When Sc on Ga's site next to Zn on Ga's site in wurtzite GaN in P63mc (charge 0, spin 1/2, about Cs symmetry, nucleus: Ga with 4 N at 1.93 to 1.96 Å, 1.95 Å from the atom with the most spin, mean of 2 alike) is calculated with PBEsol on HSE06 geometries, the ⁶⁹Ga quadrupolar coupling constant C_Q is 10.4 MHz and the atomic spin population (Voronoi partitioning) is 0.000 electrons.

We ran DFT-HSE06 on a F-on-O substitution neighboring a Be-on-Ga substitution in monoclinic gallium sesquioxide (charge +1, spin 1/2, on the Ga site with 4 O at a mean 1.84 Å and the O site with 3 Ga at a mean 1.91 Å, about C1 symmetry, nucleus: Ga with 4 O at 1.83 to 1.87 Å, 3.25 Å from the atom with the most spin) and found that its ⁶⁹Ga quadrupolar coupling constant C_Q is 20.4 MHz, its EFG asymmetry (V_xx − V_yy)/V_zz is 0.66, its atomic spin population (Voronoi partitioning) is -0.003 electrons, its PAW-sphere s spin population of the atom is -0.001 electrons, its local p-channel spin population (PAW-sphere projection) is -0.003 electrons and its d-projected spin magnetization within the atom's PAW sphere is 0.001 electrons.

We ran PBEsol on HSE06 geometries on a Ga-on-Al substitution neighboring a Ga-on-Al substitution in α-aluminum(III) oxide in R-3c, no. 167 (charge +1, spin 1/2, about C1 symmetry, nucleus: Ga with 6 O at 1.87 to 2.15 Å, part of the defect, 2.15 Å from the atom with the most spin) and found that its ⁶⁹Ga quadrupolar coupling constant C_Q is 16.2 MHz and its atomic spin population (Voronoi partitioning) is -0.002 electrons.

We ran DFT-HSE06 on Ga on Zr's site next to a vacancy of O in monoclinic ZrO2 in P21/c (charge -2, spin 1/2, on the O site with 3 Zr at a mean 2.09 Å, about C1 symmetry, nucleus: Ga with 2 O at 1.93 to 2.14 Å, part of the defect, 2.99 Å from the atom with the most spin) and found that its ⁶⁹Ga quadrupolar coupling constant C_Q is -50.5 MHz, its EFG asymmetry (V_xx − V_yy)/V_zz is 0.84, its atomic spin population (Voronoi partitioning) is 0.059 electrons, its PAW-sphere s spin population of the atom is -0.008 electrons, its local p-channel spin population (PAW-sphere projection) is 0.017 electrons and its d-projected spin magnetization within the atom's PAW sphere is 0.003 electrons.